gas-phase unimolecular decomposition of the SnF2(OH)2 cation to SnF(OH)2 + F⁺
functional: ωB97M-V//ωB97X-D3(BJ)
remark: not checked against measurements
0 K dissociation energy: 10.50 eV

the gas-phase dissociation Zn(OMe)2⁺ → Zn(OMe) + OCH3⁺ (rearranged)
functional: ωB97M-V//ωB97X-D3(BJ)
remark: not checked against measurements
0 K dissociation energy: 1.20 eV

gas-phase dissociation SiEt2⁻ → SiEt + C2H5⁻
functional: ωB97M-V//ωB97X-D3(BJ)
remark: not checked against measurements
0 K dissociation energy: 3.71 eV

the gas-phase dissociation MoOCl(OEt)⁺ → MoO(OEt) + Cl⁺
functional: ωB97M-V//ωB97X-D3(BJ)
remark: not checked against measurements
0 K dissociation energy: 9.16 eV

Si(NH2)3⁺ + NH2 dissociation channel of isolated Si(NH2)4⁺
functional: ωB97M-V//ωB97X-D3(BJ)
remark: not checked against measurements
0 K dissociation energy: 1.66 eV

gas-phase dissociation Hf(EtCp)(NMe2)2⁻ → Hf(EtCp)(NMe2)⁻ + NMe2
functional: ωB97M-V//ωB97X-D3(BJ)
remark: not checked against measurements; more diffuse functions might bind the anion more
0 K dissociation energy: 3.69 eV

gas-phase reaction SiH2(OSiH3)⁻ → SiH(OSiH3)⁻ + H
functional: ωB97M-V//ωB97X-D3(BJ)
remark: not checked against measurements
0 K dissociation energy: 3.26 eV

gas-phase dissociation SiF3(Me-amd)⁻ → SiF2(Me-amd) + F⁻, Me-amd: N,N'-dimethylacetamidinato
functional: ωB97M-V//ωB97X-D3(BJ)
remark: not checked against measurements; the ion is at best metastable; a dipole-bound anion wouldn't show in this basis
0 K dissociation energy: 3.55 eV

gas-phase reaction CoH(CO)2⁻ → Co(CO)2⁻ + H
functional: ωB97M-V//ωB97X-D3(BJ)
remark: not checked against measurements; the double hybrid and the other functionals disagree; a ground state's spin is unsure; spin-contaminated
0 K dissociation energy: 2.72 eV

gas-phase CO elimination from RuF(CO)3⁻ yielding RuF(CO)2⁻
functional: ωB97M-V//ωB97X-D3(BJ)
remark: not checked against measurements; unsure, as CCSD(T) disagrees
0 K dissociation energy: 1.08 eV

gas-phase unimolecular decomposition of the ClF3 cation to ClF2 + F⁺
functional: ωB97M-V//ωB97X-D3(BJ)
remark: not checked against measurements
0 K dissociation energy: 7.06 eV

the gas-phase dissociation YCl3(CO)⁻ → YCl2(CO)⁻ + Cl
functional: ωB97M-V//ωB97X-D3(BJ)
remark: not checked against measurements
0 K dissociation energy: 5.74 eV

gas-phase unimolecular decomposition of the SiHFI2 cation to SiHFI + I⁺
functional: ωB97M-V//ωB97X-D3(BJ)
remark: not checked against measurements
0 K dissociation energy: 3.93 eV

gas-phase dissociation C6F12O⁺ → CF3CFC(O)CF2CF3⁺ (rearranged) + CF3, parent molecule: perfluoro(2-methyl-3-pentanone)
functional: ωB97M-V//ωB97X-D3(BJ)
remark: not checked against measurements
0 K dissociation energy: 2.03 eV

breakup of the free negative ion PtBr(CO)2⁻ into Pt(CO)2 and Br⁻ fragments
functional: ωB97M-V//ωB97X-D3(BJ)
remark: not checked against measurements
0 K dissociation energy: 1.45 eV

TaCl2Br⁺ → TaCl2⁺ + Br (gas phase)
functional: ωB97M-V//ωB97X-D3(BJ)
remark: not checked against measurements
0 K dissociation energy: 4.30 eV

MoHF⁺ → MoH⁺ + F (gas phase)
functional: ωB97M-V//ωB97X-D3(BJ)
remark: not checked against measurements
0 K dissociation energy: 4.13 eV

the gas-phase dissociation SiCl2(SMe2)⁺ → SiCl(SMe2) + Cl⁺
functional: ωB97M-V//ωB97X-D3(BJ)
remark: not checked against measurements
0 K dissociation energy: 9.69 eV

the gas-phase dissociation GeH2(NMe3)⁺ → GeH(NMe3) + H⁺
functional: ωB97M-V//ωB97X-D3(BJ)
remark: not checked against measurements
0 K dissociation energy: 9.51 eV

the gas-phase dissociation CF3COMe⁺ → CF3 + CH3CO⁺, parent molecule: 1,1,1-trifluoroacetone
functional: ωB97M-V//ωB97X-D3(BJ)
remark: not checked against measurements
0 K dissociation energy: 0.12 eV

Zr(SiCl3)Cl2 + Cl⁺ dissociation channel of the isolated, rearranged Zr(SiCl3)Cl3⁺ ion
functional: ωB97M-V//ωB97X-D3(BJ)
remark: not checked against measurements
0 K dissociation energy: 8.65 eV

gas-phase dissociation Al(OAc)3⁺ (rearranged) → Al(OAc)2 + OAc⁺ (rearranged)
functional: ωB97M-V//ωB97X-D3(BJ)
remark: not checked against measurements
0 K dissociation energy: 4.17 eV

the gas-phase dissociation i-C4H10⁺ → iPr + CH3⁺, parent molecule: isobutane
functional: ωB97M-V//ωB97X-D3(BJ)
remark: not checked against measurements
0 K dissociation energy: 3.19 eV

gas-phase dissociation IrCp(PH3)⁺ → Ir(PH3) + Cp⁺
functional: ωB97M-V//ωB97X-D3(BJ)
remark: not checked against measurements
0 K dissociation energy: 5.40 eV

gas-phase dissociation Se(vinyl)2⁺ → Se(vinyl) + C2H3⁺
functional: ωB97M-V//ωB97X-D3(BJ)
remark: not checked against measurements
0 K dissociation energy: 3.57 eV

gas-phase dissociation SeH(SMe)⁺ → SeH + SMe⁺
functional: ωB97M-V//ωB97X-D3(BJ)
remark: not checked against measurements
0 K dissociation energy: 3.18 eV

gas-phase dissociation SnH(OMe)3⁺ → Sn(OMe)3 + H⁺
functional: ωB97M-V//ωB97X-D3(BJ)
remark: not checked against measurements
0 K dissociation energy: 7.27 eV

Ru(CO)2⁺ + N2 dissociation channel of isolated Ru(CO)2(N2)⁺
functional: ωB97M-V//ωB97X-D3(BJ)
remark: not checked against measurements; unsure, as CCSD(T) disagrees
0 K dissociation energy: 0.97 eV

gas-phase dissociation ZrF4(CO)⁺ (in loosely held pieces) → ZrF3(CO)⁺ + F
functional: ωB97M-V//ωB97X-D3(BJ)
remark: not checked against measurements; DFT may falsely share the charge between the ion's pieces
0 K dissociation energy: 1.38 eV

gas-phase dissociation tBuCOOH⁺ → CH3C(CH2)(CH3)C(O)OH + H⁺, parent molecule: pivalic acid
functional: ωB97M-V//ωB97X-D3(BJ)
remark: not checked against measurements
0 K dissociation energy: 7.95 eV

SiHI2⁺ + Cl dissociation channel of the isolated, rearranged SiHClI2⁺ ion
functional: ωB97M-V//ωB97X-D3(BJ)
remark: not checked against measurements
0 K dissociation energy: 2.49 eV

the gas-phase dissociation disilazane⁺ → NSi2H6 + H⁺
functional: ωB97M-V//ωB97X-D3(BJ)
remark: not checked against measurements
0 K dissociation energy: 8.86 eV